RuRh5 [P4/mmm] | DFT-r2SCAN | interband ε2 (3 eV) 18 | interband ε2 (5 eV) 3.9